DFT results

formula	case	method	remark	zero-point correction to the reaction energy (from the separated reactants to the separated products) [eV]
amorphous SiO2 with 4.1 F per nm²	etch step (*O)SiF3 + HF(g) + NH3(g) → *OH + NH3(g) + SiF4(g) (HF breaking the last Si-O back bond, with NH3 as the proton's relay; once the site has reacted with 1 HF), at the Si that starts bonded to F at 1.56, F at 1.57, F at 1.57 and O at 1.61 Å, whose 1.61 Å bond breaks, 1.45 nm² cell	r2SCAN+rVV10	one patch of a glass that a learned potential made; one site of one small amorphous model; the surface is metastable, as it has a lower form	0.06